DFT results

PBEsol gives rhombohedral GaCdSbS [R3m] an elastic constant C44 of 20.04 GPa, a Poisson's ratio (Hill average) of 0.307, a longitudinal speed of sound in a polycrystal of 4.114 km/s, a transverse speed of sound in a polycrystal of 2.172 km/s and an elastic Debye temperature of 242.3 K.